Simulation summary

| compound | system | functional | remark | reaction energy of the ligand uptake step [eV] |
|---|---|---|---|---|
| bare amorphous HfO2 | reaction Hf(HCOO)3* + HCOOH(g) → Hf(HCOO)4* + H* (on O) at a top Hf atom (originally bonded to 5 O), 1.19 nm² cell | rev-vdW-DF2//r2SCAN+rVV10 | not checked against measurements; a state may be metastable; one patch of a glass that a learned potential made | -1.18 |
| NiCl2 (10-14) | reaction Ni* + CNCH3(g) → Ni(CNCH3)* at a top Ni atom (originally bonded to 5 Cl), 1.44 nm² supercell | RPBE//r2SCAN+rVV10 | not checked against measurements | -0.75 |